When the initial uptake of methoxo(methyl)bis(methylcyclopentadienyl)hafnium with no inhibitor on bare Cu(111) versus 4H-SiC(0001), with one H on each top Si atom (precursor at 10 Pa) is calculated with transition-state theory on r2SCAN+rVV10 (no better than guessing on published processes) (remark: this method missed its lab check on sticking probabilities; first steps on ideal surfaces, not a film's selectivity; the limits are for a further step that takes 1 s or no time; this approach missed its lab check on selectivity; uptake on Cu(111) may be too high; uptake on H-terminated SiC may be too low), the lower limit of log10 of the uptake rate on Cu(111) over that on H-terminated SiC at 150 °C is 23.5, the lower limit of log10 of the uptake rate on Cu(111) over that on H-terminated SiC at 250 °C is 18.5, the lower limit of log10 of the uptake rate on Cu(111) over that on H-terminated SiC at 350 °C is 15.4, the upper limit of log10[r(Cu(111))/r(H-terminated SiC)] at 150 °C is 28.6, the upper limit of log10[r(Cu(111))/r(H-terminated SiC)] at 250 °C is 23.6 and the upper limit of log10[r(Cu(111))/r(H-terminated SiC)] at 350 °C is 19.7.